DFT results

diffusion of the pair of substitutional Cu and a vacancy on Co sites along the Σ11 (113)[1-10] symmetric tilt grain boundary in fluorite CoSi2
functional: RPBE
remark: not checked against measurements
segregation energy relative to the same defect in bulk CoSi$_2$ (negative = favourable): -1.59 eV